Formula & Symmetry & System & Functional & Remark & Formation energy [eV per atom] \\
\hline
C10H8Br2I2Sb2Pt & P-1, No. 2 & - & DFT-LDA & doubtful: it includes the strain energy of another functional's geometry & 0.16 \\
ZnPd2In & P4/mmm, No. 123 & - & PET-OMat-S (machine-learned potential) & - & -0.51 \\
C3H6S & P21/c, No. 14 & - & r2SCAN+D3(BJ) & - & -0.10 \\
LaScPtNiZn4 & Amm2 & - & SOGGA & doubtful: it includes the strain energy of another functional's geometry & -0.45 \\
SnGe4C & Cm, No. 8 & - & r2SCAN meta-GGA & - & 0.38 \\
Zr3CoPd2Ge3 & Amm2, No. 38 & - & r2SCAN meta-GGA & - & -0.81 \\
CrRh & R-3m, No. 166 & - & WC & not the ground state; doubtful: it includes the strain energy of another functional's geometry & 0.05 \\
Co3Mn2Ru2Ni & P-4m2, No. 115 & - & PET-OMat-S (machine-learned potential) & - & 0.05 \\
Pd3Co7 & C2/m & - & PET-OMat-S (machine-learned potential) & - & 0.06 \\
TiNbBi & P4/nmm, No. 129 & - & AM05 & doubtful: it includes the strain energy of another functional's geometry & -0.06 \\
La4Ge2SSe & Imma, No. 74 & ordered Imma structure with 62% unlike-atom pairs & MACE-MPA-0 (machine-learned potential) & - & -1.49 \\
In2Al4N5As & P3m1, No. 156 & - & vdW-DF3-opt2 & - & -0.73 \\